r2SCAN+rVV10 predicts that V3Ra2K2F12 (No. 166) has a theoretical band gap of 2.24 eV.

HSE06 gives WVSr2O6 (No. 87) a theoretical band gap of 1.19 eV.

HSEsol gives MgAl2Se4 (I-4) a theoretical band gap of 3.69 eV.

r2SCAN+rVV10 gives Mn3MgTe4 (No. 43) a theoretical band gap of 0.97 eV.